Computed values

ordered Cd₀.₇₅Zn₀.₂₅Te₀.₇₅S₀.₂₅ (space group R3m) was studied in DFT (PBEsol), where its bulk modulus equals 48 GPa.

ZrSn3Se7S (space group Cm) was studied in PET-MAD-S 1.6+D3(BJ) (machine-learned potential), where its bulk modulus equals 35 GPa.

Within DFT (PBE), ordered LiZnAs₀.₇₅P₀.₂₅ (space group P4̄3m) is found to have a bulk modulus of 56 GPa.

Within PBE+D3(BJ), Bi₂Sb₄Te₉ (space group P3̄m1) is found to have a bulk modulus of 39 GPa.

Zn₄S₃O (space group P4̄3m) was studied in BLYP (remark: doubtful: the differences between the cells may be largely numerical noise or rounding), where its bulk modulus equals 76 GPa.

ordered Cs₀.₅Rb₀.₅NiCl₃ (space group P6̄m2) was studied in PET-OMat-S (machine-learned potential), where its bulk modulus equals 16 GPa.

Within PET-OMAD-S (machine-learned potential), ordered Al₀.₇₅In₀.₂₅P₀.₂₅As₀.₇₅ (space group Pmm2) is found to have a bulk modulus of 67 GPa.

YLu₃Ni₄Sb₄ (space group P4̄3m) was studied in DFT (PBEsol), where its bulk modulus equals 106 GPa.